{"formula": "I-covered Rh(111) at a coverage of 8.0 I atoms/nm², starting from the clean surface", "case": "0.75 nm^2 surface supercell", "xc": "RPBE//r2SCAN+rVV10", "remark": "r2SCAN+rVV10 missed its lab check on level shifts; r2SCAN+rVV10's magnetism here may be an artefact", "work function (WF) [eV]": 4.16, "ΔΦ relative to the unmodified surface [eV]": -0.83}